According to HSE06 + SOC, holes in the valence band of kaolinite (Al₂Si₂O₉H₄) (remark: The holes are so heavy that they may hop rather than move in bands, which the calculation assumes) has a 300 K Seebeck coefficient when doped to 1e+18 carriers per cubic centimeter of 774 uV/K, a 300 K Seebeck coefficient when doped to 1e+19 carriers per cubic centimeter of 575 uV/K, a 300 K Seebeck coefficient when doped to 1e+20 carriers per cubic centimeter of 377 uV/K and a 300 K Seebeck coefficient when doped to 1e+21 carriers per cubic centimeter of 176 uV/K.
At the r2SCAN + SOC level, ZnMgTe₂ (space group R3m) shows a 900 K intrinsic carrier concentration of 7.8e+14 cm^-3.